m-ZrO2, V_Zr, overall spin moment 0 μB when the defect charge is -2, 1 μB when it is -3, metastable arrangement when it is -2 by HSE (remark: one charge is never the lowest (negative U)) → mass-weighted displacement ΔQ between charge states -2 and -3 5.42 amu^½ Å, largest atomic displacement between the -2 and -3 charge states 0.94 Å
CHCHO(ads) → C2H2(ads) + O(ads) on the Co(0001) surface by rev-vdW-DF2 (remark: this method missed its lab check) → activation energy from the adsorbed reactant 0.69 eV
oxygen vacancy (V_O) close to the interface between amorphous SiO2 and amorphous InGaZnO4, 0.8 Å deep in a-InGaZnO4, measured from interface 1 by TASK (remark: one site in one model; shallow levels aren't counted; a lower structure may be missing) → stable charge state at the VBM of amorphous InGaZnO4 2 e, equilibrium charge state at EF = EC in a-InGaZnO4 0.00 e
quartz (SiO2) [P3221, No. 154], Mg_Si, total spin moment of 0 μB in the 0 charge state and 1 μB in the -1 charge state by HISS (remark: it has rearranged away from the named sites) → mass-weighted displacement ΔQ between charge states 0 and -1 13.65 amu^½ Å, largest atomic displacement between the 0 and -1 charge states 1.43 Å